Computed values

HSE06 run on yttrium copper germanide (Y3Cu4Ge4) (No. 71) (remark: doubtful: the average over energy may be far from the value at the Fermi level itself, and can even change the other way) finished: mean density of states in a window of roughly ±0.4 eV centred on E_F = 0.178 states/eV per atom
MACE-MPA-0 (machine-learned potential) run on CdHgSSe (No. 156), (0001) in-plane biaxial strain of -1.6% (remark: without LO-TO splitting) finished: maximum zone-center phonon frequency (no LO-TO splitting) = 230 cm^-1
MACE-MPA-0 (machine-learned potential) run on intermetallic Mg2Ni2Al (No. 71), [001], [100] shear strain component = +6.75% finished: E_strain = 9.584 meV atom⁻¹, stress in shear = 2.903 GPa
r2SCAN+rVV10 run on molybdenum titanium telluride (Mo3TiTe8) (No. 12), in the unit cell of Zr3TiTe8 finished: computed E_g = 0.00 eV
MACE-MPA-0 (machine-learned potential) run on InB6As3Sb4 (No. 160) finished: incompressibility = 66 GPa
MACE-MPA-0 (machine-learned potential) run on intermetallic TiPt2Al5 (No. 139) finished: second-order elastic constant C44 = 58.62 GPa, polycrystalline Poisson's ratio ν (Hill average) = 0.284, longitudinal wave velocity of the polycrystalline aggregate = 4.949 km s⁻¹, speed of sound (shear waves, polycrystal) = 2.717 km s⁻¹, Debye temperature derived from elastic moduli = 363.2 K
DD-RSH-CAM run on cesium calcium bismuth bromide (CsCaBiBr6) (No. 163) finished: computed smallest direct gap = 6.006 eV
r²SCAN run on niobium manganese selenide (Nb2MnSe4) (No. 12), ferromagnetic (010) sheets with alternating magnetization finished: mean density of states in a window of roughly ±0.4 eV centred on E_F = 0.337 states/eV per atom, maximum atom-resolved spin moment = 4.129 Bohr magnetons